When S on C's site next to interstitial N in 4H-SiC (space group P63mc) (on the hexagonal site of C, net spin 1 μB at charge 0 and 0 μB at charge -1, in a metastable form at charge 0) is calculated with HISS + one-dimensional multiphonon theory with HSE06 coupling (remark: one charge is never the lowest (negative U); such values missed their lab check badly, and real capture can be far faster), the electron capture cross-section σn at 300 K via direct multiphonon emission, defect charge q = 0 before capture is 3e-19 cm².
When Al on Si's site next to interstitial C in diamond cubic Si (space group Fd-3m) (net spin 1 μB at charge 0 and 0 μB at charge -1, in a metastable form at charge -1) is calculated with r²SCAN + one-dimensional multiphonon theory with HSE06 coupling (remark: from an extrapolated curve; other routes probably dominate; such values missed their lab check badly, and real capture can be far faster), the direct nonradiative multiphonon hole capture cross section at T = 300 K, initial charge state -1 is 1.9e-23 cm².